First-principles data

rutile (titanium(IV) oxide), Rh_Ti defect, +2 charge state, S = 3/2, symmetry close to C2 by PBEsol on HSE06 geometries (remark: the ground state is unsure) => spin population summed over all O atoms 1.82 electrons, spin population summed over all Rh atoms 1.19 electrons, spin population summed over all Ti atoms -0.01 electrons
monoclinic ZrO2 (space group P21/c), Os on Zr's site, charge +2, spin 1, about C1 symmetry by r2SCAN on HSE06 geometries => spin population summed over all O atoms 0.70 electrons, spin population summed over all Os atoms 1.27 electrons, spin population summed over all Zr atoms 0.03 electrons